## As1 Ti1 Zr1 (I4/mmm, #139), r2SCAN-optimized geometry
LAK + Boltzmann transport with a constant mean free path results
remark: the same calculation in r2SCAN missed its lab check; so anisotropic that a polycrystal's value can lie far from the mean
normal Hall coefficient at 295 K (low field along a, negative for n-type conduction): 11.6 ×10⁻¹⁰ m³/C
low-field ordinary Hall coefficient RH at 295 K for B ∥ c: 3.11 ×10⁻¹⁰ m³/C
low-field ordinary Hall constant at 295 K, averaged over field directions (positive if hole-like): 8.80 ×10⁻¹⁰ m³/C